Computed values

bare monoclinic HfO2(001), surface Hf atom (bonded to 4 O, and to Cl of the adsorbate; 0.8 Å below the adsorbate-free surface's top heavy atom) beside reacted HCl (split into Cl (on Hf) and H (on O)), coverage 0.95 per nm² by HSE06 ΔSCF on r2SCAN+rVV10 geometries (remark: its lab check passed, but had no case like this; the surface is metastable, as it has a lower form; its calibration, in a metal, may not carry over; other products may be lower; less sure for a transition metal in a compound) => core-level Hf 4f7/2 binding energy (from the vacuum level of the adsorbate-free surface, calibrated to one measured line) 22.06 eV
clean Ru(0001), Hf atom (bonded to 3 N and 5 C) of intact adsorbed HfCp(NMe2)3, adsorbed at a surface density of 0.99 × 10¹⁴ per cm² by PBEsol ΔSCF on r2SCAN+rVV10 geometries (remark: its lab check passed, but had no case like this; its calibration, in a metal, may not carry over; less sure for a transition metal in a compound) => core-level Hf 4f7/2 binding energy (from the Fermi level, calibrated to one measured line) 15.59 eV
TiN(111) with a full NH adlayer extending the nitrogen sublattice, Hf atom (in Cl3Hf; bonded to 3 Cl, and to 3 N of the surface) of the adsorbed product of the step N-H* + HfCl4 → N-HfCl3* + HCl, adsorbed at a surface density of 1.08 × 10¹⁴ per cm² by PBEsol ΔSCF on r2SCAN+rVV10 geometries (remark: its lab check passed, but had no case like this; an idealized termination; its calibration, in a metal, may not carry over; the product may have lower forms; less sure for a transition metal in a compound) => core-level Hf 4f7/2 binding energy (from the Fermi level, calibrated to one measured line) 15.82 eV
GaAs(110), with one OH on each top Ga and one H on each top As, Hf atom (in C6H18HfN3; bonded to 3 N, and to O of the surface) of the adsorbed product of the step O-H* + Hf(NMe2)4 → O-Hf(NMe2)3* + HNMe2, coverage 0.74 per nm² by PBEsol ΔSCF on r2SCAN+rVV10 geometries (remark: its lab check passed, but had no case like this; the surface is metastable, as it has a lower form; its calibration, in a metal, may not carry over; the product may have lower forms; less sure for a transition metal in a compound) => core-level Hf 4f7/2 binding energy (from the vacuum level of the adsorbate-free surface, calibrated to one measured line) 19.59 eV